r²SCAN gives trigonal Cu3In2 (P-3m1, trigonal) a density ρ of 8.40 g/cm3, an E_hull (compound itself excluded from the hull) of 45 meV per atom, a cohesion energy of 3.30 eV atom⁻¹ and a density of states at the Fermi energy of 0.23 per eV per atom.
r2SCAN+rVV10 predicts that La7PBr12 (R-3) has a density ρ of 4.75 g/cm3, an E_hull (compound itself excluded from the hull) of 26 meV per atom and a cohesion energy of 4.61 eV atom⁻¹.
r2SCAN+rVV10 predicts that tetragonal RaZnBi2 (I4/mmm, tetragonal) has a density ρ of 8.81 g/cm3, an E_hull (compound itself excluded from the hull) of 5 meV per atom, a cohesion energy of 2.66 eV atom⁻¹ and a density of states at the Fermi energy of 0.17 per eV per atom.
r²SCAN predicts that orthorhombic Sc3BO6 (Pnma, orthorhombic) has a density ρ of 3.70 g/cm3, an E_hull (compound itself excluded from the hull) of 32 meV per atom and a cohesion energy of 7.06 eV atom⁻¹.